Calculated properties

Within DFT-LDA, the neutral Cu interstitial (Cu(i)) in α-tin (32-atom cell, from the pure elements) (remark: doubtful: it includes the strain energy of another functional's geometry) is found to have an E_form of 1.24 eV. A neutral vacant Hf site (Va(Hf)) in C3HfTa2 (P-3m1, No. 164) (24-atom cell, from the pure elements) was studied in MACE-MPA-0 (machine-learned potential), where its E_form equals 5.88 eV. A neutral Ge-on-Sn antisite (site 1 of 2) in SnSi2Ge3 (P3m1) (48-atom cell, from the pure elements) was studied in r2SCAN meta-GGA, where its E_form equals -0.28 eV. Within SevenNet-0 (machine-learned potential), a neutral vacant Cu site (Va(Cu)) in CuInSSe (Pmm2, No. 25) (32-atom cell, from the pure elements) is found to have an E_form of 0.33 eV. A neutral vacant Ga site (Va(Ga)) (site 1 of 6) in AsGa6N3P2 (P1, No. 1) (24-atom cell, from the pure elements) was studied in PET-OMAD-S (machine-learned potential), where its E_form equals 1.73 eV. Within DFT (PBE), neutral antisite Sb on the Te sublattice (Sb(Te)) (next to 4 Bi and 2 Sb) in a sheet of BiSbTe3 (20-atom cell, from the pure elements) (remark: doubtful: it includes the strain energy of another functional's geometry) is found to have an E_form of 1.24 eV. Neutral antisite Ni on the Se sublattice (Ni(Se)) in hexagonal nickel selenide (32-atom cell, Ni-rich) was studied in DFT (PBEsol), where its E_form equals 0.98 eV. Within rev-vdW-DF2, a neutral vacant Mo site (Va(Mo)) (next to 6 Te) in Mo2SeTe3 (P3m1, No. 156) (24-atom cell, from the pure elements) is found to have an E_form of 2.93 eV. A neutral vacant Ge site (Va(Ge)) in zinc germanium nitride (ZnGeN2) (R-3m, No. 166) (28-atom cell, from the pure elements) was studied in PBEsol+D3 (remark: doubtful: it includes the strain energy of another functional's geometry), where its E_form equals 5.40 eV. Within DFT (PBEsol), neutral antisite Sn on the C sublattice (Sn(C)) (site 1 of 3) in tin carbide (SnC) (P6_3mc, No. 186) (36-atom cell, Sn-rich) is found to have an E_form of 3.92 eV. Within DFT (PBEsol), a neutral vacant Al site (Va(Al)) in AlIn2NSb2 (P3m1, No. 156) (24-atom cell, from the pure elements) is found to have an E_form of 2.62 eV. Within WC, neutral antisite As on the Li sublattice (As(Li)) in AsCoLi (P4/nmm, No. 129) (24-atom cell, from the pure elements) (remark: doubtful: it includes the strain energy of another functional's geometry) is found to have an E_form of 1.81 eV. Within DFT (PBEsol), a neutral vacant O site (Va(O)) (site 2 of 4) in LuO7ScSi2 (C2, No. 5) (33-atom cell, from the pure elements) is found to have an E_form of 6.05 eV. A neutral vacant O site (Va(O)) (next to 2 Nb) in K2NbO6Ta (P4/mmm, No. 123) (30-atom cell, from the pure elements) was studied in DFT-LDA, where its E_form equals 5.71 eV. A neutral vacant N site (Va(N)) (next to 3 Al and 1 Ga) in AlGaN2 (R3m, No. 160) (28-atom cell, from the pure elements) was studied in r2SCAN meta-GGA, where its E_form equals 5.82 eV. A neutral vacant N site (Va(N)) (site 8 of 8) in Mg4N8Si2SnZr (P1, No. 1) (32-atom cell, from the pure elements) was studied in DFT (PBE), where its E_form equals 4.90 eV.